Computed values

Task: estimate the r2SCAN result for the (100) facet of tetragonal YbNi₂Ge₂ (space group I4/mmm) (thickness t = 6.0 Å) (remark: doubtful).
Answer: density of states within about 0.2 eV of the Fermi level 1.346 states/eV per atom

Q: What does vdW-DF-cx give for orthorhombic AuAg (space group Pmma)?
A: The density of states within about 0.2 eV of the Fermi level is 0.274 states/eV per atom and the mean Fermi velocity is 12.20 10⁵ m/s.

Task: estimate the HSE06 result for the (100) facet of tetragonal Ti₂NbCN₂ (space group I4mm) (thickness t = 6.1 Å).
Answer: density of states within about 0.2 eV of the Fermi level 0.394 states/eV per atom

Q: What does LDA give for the (100) facet of tetragonal CaMgZn₂Al (space group I-4m2) (thickness t = 6.3 Å)?
A: The density of states within about 0.2 eV of the Fermi level is 0.610 states/eV per atom.

Task: estimate the PBEsol result for the (001) facet of monoclinic IrBiO₄ (space group P2₁/c) (thickness t = 7.3 Å).
Answer: density of states within about 0.2 eV of the Fermi level 0.627 states/eV per atom

Task: estimate the rVV10 result for the (10-11) facet of 4H hexagonal Ag (thickness t = 11.4 Å).
Answer: density of states within about 0.2 eV of the Fermi level 0.305 states/eV per atom

Task: estimate the BEEF-vdW result for tetragonal Nb₂Pd (space group I4/mcm).
Answer: density of states within about 0.2 eV of the Fermi level 1.130 states/eV per atom

Task: estimate the r2SCAN result for the (10-10) surface of Y3Cu2In3 (space group P-62m) (12.9 Å film).
Answer: density of states within about 0.2 eV of the Fermi level 0.772 states/eV per atom

Q: What does r2SCAN give for a (110)-cut slab of Ta₃W (≈9 Å thick, W → V substitution at the outermost W sites)?
A: The density of states within about 0.2 eV of the Fermi level is 1.150 states/eV per atom.

Task: estimate the HSE06 result for a (001) film of La5RuTe4 (about 10 Å thick (on the ordered crystal's own axes), with Fe for the outermost Ru).
Answer: density of states within about 0.2 eV of the Fermi level 0.447 states/eV per atom

Q: What does PBEsol give for a (010)-cut slab of Ni₅Si (≈11-Å-thick layer)?
A: The density of states within about 0.2 eV of the Fermi level is 1.279 states/eV per atom, the spin polarisation near the Fermi level is -36.16 % and the largest spin moment on one atom is 0.289 μB.

Q: What does LDA give for trigonal SrLaIr₂Ga₂ (space group P-3m1)?
A: The density of states within about 0.2 eV of the Fermi level is 0.683 states/eV per atom.

Task: estimate the r2SCAN result for the (110) facet of tetragonal CaTi₂Ir₃ (space group P4/mmm) (thickness t = 8.6 Å).
Answer: density of states within about 0.2 eV of the Fermi level 0.718 states/eV per atom

Q: What does PBEsol give for the (10-10) facet of hexagonal MnSn (space group P6/mmm) (thickness t = 16.9 Å)?
A: The density of states within about 0.2 eV of the Fermi level is 0.659 states/eV per atom, the spin polarisation near the Fermi level is -15.18 % and the largest spin moment on one atom is 2.555 μB.

Q: What does LDA give for the (010) surface of HfTi2CrC4 (space group C2/m) (7.7 Å film)?
A: The density of states within about 0.2 eV of the Fermi level is 0.458 states/eV per atom, the spin polarisation near the Fermi level is 26.54 % and the largest spin moment on one atom is 1.191 μB.

Q: What does mBEEF give for the (100) surface of Pd8AuZn2 (space group C2/m) (13.1 Å film)?
A: The density of states within about 0.2 eV of the Fermi level is 0.810 states/eV per atom.

Q: What does LDA give for the (100) facet of orthorhombic TiV₂Mn (space group Immm) (thickness t = 4.4 Å) (remark: doubtful)?
A: The density of states within about 0.2 eV of the Fermi level is 1.154 states/eV per atom, the spin polarisation near the Fermi level is -6.10 % and the largest spin moment on one atom is 3.571 μB.

Task: estimate the r2SCAN result for the (001) surface of Ca8Mg2Rh (space group C2/m) (13.4 Å film).
Answer: density of states within about 0.2 eV of the Fermi level 0.898 states/eV per atom

Task: estimate the WC result for the (001) facet of monoclinic PdAgF₄ (space group P2₁/c) (thickness t = 5.6 Å) (remark: doubtful: a missing or small moment may come from starting with too little spin, or none).
Answer: density of states within about 0.2 eV of the Fermi level 1.048 states/eV per atom

Q: What does r2SCAN+D3(BJ) give for the (100) surface of Mg2Ga2Al3 (space group C2/m) (9.5 Å film)?
A: The density of states within about 0.2 eV of the Fermi level is 0.235 states/eV per atom.

Q: What does PBEsol give for the (10-11) facet of rhombohedral Ta₇Fe₆ (space group R-3m) (thickness t = 8.4 Å)?
A: The density of states within about 0.2 eV of the Fermi level is 1.305 states/eV per atom, the spin polarisation near the Fermi level is -13.03 % and the largest spin moment on one atom is 2.140 μB.

Task: estimate the r2SCAN result for the (001) facet of orthorhombic SrMgGe₃ (space group Cmcm) (thickness t = 8.1 Å).
Answer: density of states within about 0.2 eV of the Fermi level 0.285 states/eV per atom

Task: estimate the HSE06 result for trigonal SrMgCu₂Zn₂ (space group P-3m1).
Answer: density of states within about 0.2 eV of the Fermi level 0.356 states/eV per atom

Q: What does r2SCAN+rVV10 give for the (010) surface of TiCoNi4Al4 (space group Cm) (6.1 Å film)?
A: The density of states within about 0.2 eV of the Fermi level is 0.637 states/eV per atom.

Task: estimate the HSE06 result for the (110) facet of tetragonal MnFe₃PtNi₃ (space group P4mm) (thickness t = 9.2 Å).
Answer: density of states within about 0.2 eV of the Fermi level 0.252 states/eV per atom, spin polarisation near the Fermi level -13.47 % and largest spin moment on one atom 4.334 μB

Task: estimate the r2SCAN result for a (100)-cut slab of CaPdAuGa₂ (thickness ≈ 8 Å, indices referred to the ordered cell, Ag substituted for the outermost Au).
Answer: density of states within about 0.2 eV of the Fermi level 0.609 states/eV per atom

Q: What does r2SCAN+SOC give for the (100) facet of tetragonal LaPdAgSn₂ (space group P4/nmm) (thickness t = 6.8 Å)?
A: The density of states within about 0.2 eV of the Fermi level is 0.734 states/eV per atom.

Task: estimate the LDA result for tetragonal MnCoTe₂ (space group P-4m2) (remark: doubtful).
Answer: density of states within about 0.2 eV of the Fermi level 1.069 states/eV per atom, mean Fermi velocity 1.942 10⁵ m/s, spin polarisation near the Fermi level 4.83 % and largest spin moment on one atom 2.781 μB

Q: What does HSE06 give for the (110) surface of La4Pd2Sn5 (space group C2/m) (4.3 Å film)?
A: The density of states within about 0.2 eV of the Fermi level is 0.612 states/eV per atom.

Task: estimate the rev-vdW-DF2 result for the (110) facet of tetragonal MgTaPt₂ (space group P4/mmm) (thickness t = 6.1 Å) (remark: doubtful).
Answer: density of states within about 0.2 eV of the Fermi level 0.586 states/eV per atom

Q: What does r2SCAN+SOC give for the (111) facet of cubic Rb₂NbCl₆ (space group Fm-3m) (thickness t = 11.5 Å)?
A: The density of states within about 0.2 eV of the Fermi level is 1.190 states/eV per atom.

Q: What does HSE06 give for tetragonal TaRu₂Ge (space group I4/mmm)?
A: The density of states within about 0.2 eV of the Fermi level is 0.269 states/eV per atom and the mean Fermi velocity is 6.521 10⁵ m/s.